Within r2SCAN meta-GGA, K2SnO3 (space group Cmcm) is found to have a magnetization M of 0.00 μB/atom.
AgAsP₂S₆ (space group Pc) was studied in r2SCAN meta-GGA, where its magnetization M equals 0.00 μB/atom.
Within r2SCAN meta-GGA, chromium(II) selenide (space group P4/nmm) is found to have a magnetization M of 0.00 μB/atom.
Within r2SCAN meta-GGA, ReIr3 (space group Pm-3m) is found to have a magnetization M of 0.00 μB/atom.
Ca2CoNiSi6 (space group P4mm) was studied in r2SCAN meta-GGA, where its magnetization M equals 0.00 μB/atom.
Within r²SCAN+rVV10, B2S2O9 (space group C2) is found to have a magnetization M of 0.00 μB/atom.
Within r²SCAN+rVV10, Mn₃Se₂Br₂ (space group Imma) is found to have a magnetization M of 0.71 μB/atom.
Within HSE06 hybrid DFT, CrGeO4 (space group I41md) is found to have a magnetization M of 0.33 μB/atom.
RbYHgS₃ (rubidium yttrium mercury sulfide) (space group Cmcm) was studied in r²SCAN+rVV10, where its magnetization M equals 0.00 μB/atom.
Within DFT (PBE), sodium sulfate (space group I-42d) is found to have a magnetization M of 0.00 μB/atom.
Within r2SCAN meta-GGA, Li3Ir3SnC (space group R3) is found to have a magnetization M of 0.00 μB/atom.
Within r2SCAN meta-GGA, EuMgH₄ (europium magnesium hydride) (space group Cmc2₁) is found to have a magnetization M of 1.17 μB/atom.